DFT results

[MACE-MPA-0+D3(BJ) (machine-learned potential)] Al7P3As2Sb2 [R3m], neutral vacant As site (site 2 of 2), 56-atom supercell, elemental reference states: formation energy = 3.23 eV
[PET-MAD-S 1.6 (machine-learned potential)] Hf2SSe2Te [P3m1], neutral Hf self-interstitial, 24-atom supercell, elemental reference states (remark: doubtful: it includes the strain energy of another functional's geometry): formation energy = -0.87 eV
[PBE] SnSi2C3 [Imm2], neutral C on the Si site, 30-atom supercell, elemental reference states: formation energy = 3.90 eV
[PET-OMat-S (machine-learned potential)] Ti3CN2 [P-3m1], neutral vacant C site, 24-atom supercell, elemental reference states: formation energy = 1.05 eV
[PBEsol] Ge3Si5 [P3m1], neutral vacant Ge site (site 1 of 3), supercell of 32 atoms, under germanium-rich conditions: formation energy = 3.14 eV
[r²SCAN] α-alumina, neutral vacant Al site, supercell of 40 atoms, under aluminum-rich conditions: formation energy = 12.83 eV
[PBE] TiNbSi4 [Amm2], neutral Ti on the Si site (site 3 of 4), 30-atom supercell, elemental reference states: formation energy = 0.52 eV
[LAK] MoReS2Te2 [Imm2], neutral vacant Te site (next to 1 Mo and 2 Re), 24-atom supercell, elemental reference states (remark: doubtful: it includes the strain energy of another functional's geometry): formation energy = 1.51 eV
[LDA] YSc2N3 [P2/m], neutral N vacancy (site 3 of 4), 24-atom cell, from the pure elements (remark: doubtful: it includes the strain energy of another functional's geometry): formation energy = 3.99 eV
[LDA] YAl2Ge2 [P-3m1], neutral vacant Al site, 30-atom supercell, elemental reference states (remark: doubtful: it includes the strain energy of another functional's geometry): formation energy = 0.72 eV
[r²SCAN] PdAu [R-3m], neutral H interstitial, 32-atom cell, Au-rich: formation energy = -0.16 eV
[MACE-MPA-0 (machine-learned potential)] PtCuAl3 [P3m1], neutral interstitial N, 30-atom supercell, elemental reference states: formation energy = -0.40 eV
[PET-OMat-S (machine-learned potential)] W3MoSi8 [P2/m], neutral vacant W site (site 2 of 2), 24-atom supercell, elemental reference states: formation energy = 3.51 eV
[RPBE] GaAlPN [Pmm2], neutral Al interstitial, 32-atom cell, from the pure elements (remark: doubtful: it includes the strain energy of another functional's geometry): formation energy = 2.61 eV
[PBEsol] CoNiSi4 [R-3m], neutral Co self-interstitial, 24-atom supercell, elemental reference states: formation energy = 0.03 eV
[LDA] ScAuGe [P6_3mc], neutral Sc on the Ge site, 36-atom supercell, elemental reference states (remark: doubtful: it includes the strain energy of another functional's geometry): formation energy = 1.65 eV